Simulation summary

triclinic N₂O₇S₃F₆ (space group P1, No. 1), (011) slab / r²SCAN+rVV10 / E_surf 0.1 J m-2
monoclinic Al₂Te₂S (space group Cc, No. 9) / r²SCAN+rVV10 / bulk modulus B0 29 GPa
PbZn(BO3)2 (space group R-3) / r²SCAN+rVV10 / ρ 6.42 g cm⁻³ / E_hull (compound itself excluded from the hull) 14 meV atom⁻¹ / cohesive energy of the solid 5.43 eV per atom
trigonal Hf₄Ge₂N₃ (space group P3̄m1, No. 164), (0001) slab / r2SCAN meta-GGA / E_surf 0.8 J m-2
monoclinic In₂HgCu₂S₅ (space group Cm, No. 8), interstitial H (Hᵢ) / a hydrogen-like model (on r²SCAN's band mass) (remark: a hydrogen-like estimate) / donor transition level below the conduction band minimum 0.01 eV / ionisation energy of the defect's deepest level with respect to the closer band edge 0.01 eV
rhombohedral Ti₅CN₄ (space group R3̄m, No. 166), (101̄10) slab / RPBE (remark: on (1 0 −1 10), N next to Ti, H to N) / E_ads(dissociated NH₃, adjacent fragments, RPBE) 0.59 eV
Ni3Sb (space group Cmcm) / r2SCAN meta-GGA (remark: the magnetic order is undecided) / largest atomic magnetic moment 0.44 μ_B / saturation magnetization 0.17 T / Fermi-level spin polarization magnitude 26 % / energy by which FM order is favored over the best competing order 2 meV per magnetic atom
trigonal Os₇Ce₄ (space group P3̄m1, No. 164) / r2SCAN meta-GGA / formation enthalpy -0.1 eV per atom
Zn3V2O8 (space group P21/c) / r2SCAN meta-GGA / ρ 4.08 g cm⁻³ / E_hull (compound itself excluded from the hull) 18 meV atom⁻¹ / cohesive energy of the solid 4.94 eV per atom [expt.: Zn3V2O8 (Cmce): density = 5000 kg/m³]
scheelite-type VTmO₄ / the study of doping limits (r²SCAN, against HSE06's band edges) / E_pin(p-type) − E_VBM 1.24 eV / n-type Fermi-level pinning position below the conduction band edge -0.22 eV
rhombohedral PaInO₃ (space group R3m, No. 160) / r²SCAN+rVV10 / magnetization M 0.0 μB/atom
Zn3In3As4Te2 (space group P-4m2), (001) surface / r2SCAN meta-GGA / r2SCAN-calculated energy of nondissociative adsorption of H₂O -0.68 eV